Calculated properties

Within rigid-ion Morse (force field), CoNiO$_6$SnTi (space group R3) is found to have an elastic stiffness c44 of 51.40 GPa, a maximum zone-centre vibrational frequency of the computational cell of 772.5 cm-1 and a ΔE$_{mix}$ vs. R3 Ni$_2$TiSnO$_6$ and R3 Co$_2$TiSnO$_6$ of 0.313 meV atom⁻¹.